DFT results

LaAlZrO₅ (space group Pna2₁, #33); the learned potential PET-MAD, at its own relaxed structure and not DFT's; equilibrium volume predicted by a machine-learned interatomic potential 15.00 A^3/atom; formation energy from a machine learning potential at its own optimized geometries -3.478 eV/atom; energy relative to competing phases from a machine-learning potential at its own optimized geometries 196 meV atom⁻¹
AgCo₂InTe₆ (space group R-3m, #166); r2SCAN+rVV10; computed E_gap 0.00 eV